First-principles data

| crystal | symmetry | functional | result | experimental value |
|---|---|---|---|---|
| ZnMnO(AsO₄) | Pnma, No. 62 | r2SCAN+U | density 4.50 g/cm³; energy above competing phases 26 meV/atom | - |
| Be₁₅GeSi₁₆As₃₂ | I4̄, No. 82 | r2SCANh | density 4.16 g/cm³; energy above competing phases 39 meV/atom | - |
| Ca₃GaAs₃ | Pnma, No. 62 | r2SCAN+rVV10 | density 4.06 g/cm³; energy above competing phases -21 meV/atom; cohesive energy 3.90 eV/atom | density 4.02 g/cm³ (orthorhombic, calculated from X-ray cell) |
| LaGaTeO6 | P-31c | r2SCAN | density 5.96 g/cm³; energy above competing phases -32 meV/atom; cohesive energy 5.14 eV/atom | - |
| Ti₂WHg | P4/mmm, No. 123 | r2SCAN | density 11.63 g/cm³; energy above competing phases 13 meV/atom; cohesive energy 4.56 eV/atom; states at Fermi level 0.78 per eV per atom | - |
| TiMoN2 | P-6m2 | r2SCAN | density 7.35 g/cm³; energy above competing phases 164 meV/atom; cohesive energy 6.05 eV/atom; states at Fermi level 0.44 per eV per atom | - |
| V4Ru5Zn | P4/mmm | r2SCAN | density 9.61 g/cm³; energy above competing phases 19 meV/atom; cohesive energy 5.51 eV/atom; states at Fermi level 0.73 per eV per atom | - |
| V₆O₁₃ | C2/m, No. 12 | HSE06 | density 3.95 g/cm³; energy above competing phases 27 meV/atom | density 3.92 g/cm³ |
| La₃NdHf₄O₁₄ | R3̄m, No. 166 | r2SCAN | density 8.02 g/cm³; energy above competing phases 0 meV/atom | - |
| Zr₂Ni₂Si₃ | Cmcm, No. 63 | r2SCAN | density 6.22 g/cm³; energy above competing phases 48 meV/atom; cohesive energy 5.79 eV/atom; states at Fermi level 0.36 per eV per atom | - |
| In24RuAs7Te24 | Cm | r2SCAN+rVV10 | density 5.70 g/cm³; energy above competing phases 96 meV/atom; cohesive energy 3.03 eV/atom; states at Fermi level 0.17 per eV per atom | - |
| Mo₂IrB₂ | Pnnm, No. 58 | r2SCAN | density 12.04 g/cm³; energy above competing phases 43 meV/atom; cohesive energy 6.56 eV/atom; states at Fermi level 0.47 per eV per atom | - |
| Nb₂MoRu | Fm3̄m, No. 225 | r2SCAN | density 9.82 g/cm³; energy above competing phases -31 meV/atom; cohesive energy 6.48 eV/atom; states at Fermi level 0.43 per eV per atom | - |
| TiNb₂Te₆ | C2/m, No. 12 | r2SCAN+D4 | density 6.66 g/cm³; energy above competing phases 22 meV/atom; states at Fermi level 0.46 per eV per atom | - |
| AlSiTe | R3̄m, No. 166 | optB86b-vdW | density 3.72 g/cm³; energy above competing phases 3 meV/atom | - |
| Ti2Zn3 | P4/m | r2SCAN | density 6.41 g/cm³; energy above competing phases 66 meV/atom; cohesive energy 2.97 eV/atom; states at Fermi level 0.54 per eV per atom | - |